Calculated properties

We ran HSE06 on Ti_Si–H_i in 4H-silicon carbide in P6_3mc, no. 186 (4H polytype, charge 0, spin 1/2, on the quasi-cubic site of Si, about Cs symmetry, nucleus: C with 3 Si at 1.83 to 1.85 Å and 1 Ti at 1.98 Å, 1.98 Å from the atom with the most spin, mean of 2 alike) (remark: this charge is never the stable one) and found that its ¹³C hyperfine tensor eigenvalue with the smallest absolute value is -7.50 MHz, its intermediate-magnitude principal value of the ¹³C hyperfine tensor is -8.42 MHz, its ¹³C hyperfine principal value Azz (largest in magnitude) is -10.1 MHz and its core spin-polarisation contribution to the ¹³C Fermi contact term is 1.77 MHz.